Calculated properties

HSE06@PBE run on Sr₂H₂BrCl in P4mm finished: theoretical band gap = 5.17 eV
HSE run on MgVAsO₆ in Cm finished: theoretical band gap = 3.86 eV
r2SCAN+rVV10 run on ZrTi₅N₆ in C2/m, (100) slab, 19.2 Å film finished: theoretical band gap = 0.00 eV
PBE0@PBE run on alpha-quartz GeO2 in P3121, (0001) surface, 9.5 Å film finished: theoretical band gap = 6.21 eV [measured: bulk GeO2 (hexagonal, quartz type, P3121): band gap 6.6 eV]